First-principles data

Task: estimate the PET-OMat-S (machine-learned potential) result for orthorhombic AgCuAu₂Sn₂ (Immm, No. 71).
Answer: enthalpy of formation -0.1 eV atom⁻¹

Task: estimate the PET-OMAD-S (machine-learned potential) result for InGa3P2Sb2 (C2).
Answer: enthalpy of formation -0.2 eV atom⁻¹